Task: estimate the rev-vdW-DF2 result for CH₂ adsorbed on Ir(111) already carrying 7.8 Cl adatoms per square nanometre (surface cell area 1.03 nm²) (remark: this method missed its lab check on clean surfaces; the layer rearranges into a higher form than its reference, and a lower one may exist; an adsorbed state may be short-lived; the search may have missed a lower arrangement of the layer).
Answer: change in adsorption energy from the clean surface (positive if weaker) 0.75 eV

Task: estimate the rev-vdW-DF2 result for one more H atom on NiAl(110) with Al/Ni termination and 11.0 H per nm² already adsorbed (surface cell area 1.64 nm²) (remark: this method missed its lab check on clean surfaces; the clean surface's cell may differ in width).
Answer: change in adsorption energy from the clean surface (positive if weaker) 0.30 eV

Q: What does rev-vdW-DF2 give for NH₃* on Mo(110) at an acac precoverage of 1.7 nm⁻² (1.75 nm² cell, acac: acetylacetonate) (remark: this method missed its lab check on clean surfaces; the search may have missed a lower arrangement of the layer; the clean surface's cell may differ in width)?
A: The change in adsorption energy from the clean surface (positive if weaker) is 0.13 eV.

Q: What does optB88-vdW//rev-vdW-DF2 give for SiH₃CH₃ adsorbed on the Si-terminated Mo₃Si(110) surface pre-covered by 11.1 C nm⁻² (surface cell area 1.35 nm²) (remark: the same calculation in rev-vdW-DF2 missed its lab check on clean surfaces; the surface itself rearranges; the layer rearranges into a lower form than its reference; an adsorbed state may be short-lived; it may split as it lands; the layer has a lower arrangement that the search missed; may include a further rebuilding of the surface; it binds differently on the clean surface)?
A: The change in adsorption energy from the clean surface (positive if weaker) is 0.83 eV.

Task: estimate the r2SCAN+rVV10//rev-vdW-DF2 result for CHOH adsorbed on Rh(211) with a precoverage of 2.8 CH₂CHCH₂ nm⁻² (surface cell area 1.07 nm²) (remark: the same calculation in rev-vdW-DF2 missed its lab check on clean surfaces; an adsorbed state may be short-lived; the slab's lower magnetic state isn't used).
Answer: change in adsorption energy from the clean surface (positive if weaker) 0.42 eV

Q: What does optB88-vdW//rev-vdW-DF2 give for Al(C2H5)3 adsorbed on Al-terminated γ-TiAl(110) precovered with 6.6 C2H5 per nm² (surface cell area 1.37 nm²) (remark: the same calculation in rev-vdW-DF2 missed its lab check on clean surfaces; the surface itself rearranges; an adsorbed state may be short-lived; it may split as it lands; may include a further rebuilding of the surface; it binds differently on the clean surface)?
A: The change in adsorption energy from the clean surface (positive if weaker) is 0.24 eV.

Task: estimate the r2SCAN+rVV10//rev-vdW-DF2 result for Ni(dmap)2 adsorbed on Ni/Si-terminated NiSi(111) precovered with 7.8 Ni per nm² (1.54 nm² cell, dmap: 1-dimethylamino-2-propoxide) (remark: the same calculation in rev-vdW-DF2 missed its lab check on clean surfaces; an adsorbed state may be short-lived; the clean surface was searched harder than the layer; it binds differently on the clean surface).
Answer: change in adsorption energy from the clean surface (positive if weaker) 1.44 eV

Q: What does RPBE//rev-vdW-DF2 give for SiH₂Cl₂ on δ-Ni₂Si(100) in the b < a < c setting, Ni-terminated, precovered with Cl (5.7 nm⁻²) (surface cell area 1.05 nm²) (remark: the same calculation in rev-vdW-DF2 missed its lab check on clean surfaces; the layer rearranges into a higher form than its reference, and a lower one may exist; it may split as it lands)?
A: The change in adsorption energy from the clean surface (positive if weaker) is 0.94 eV.

Q: What does rev-vdW-DF2 give for CH₂CH₂OH adsorbed on Ru(0001) precovered with 1.3 dmbd per nm² (1.59 nm² cell, dmbd: 2,3-dimethylbutadiene) (remark: this method missed its lab check on clean surfaces; the clean surface's cell may differ in width)?
A: The change in adsorption energy from the clean surface (positive if weaker) is 0.22 eV.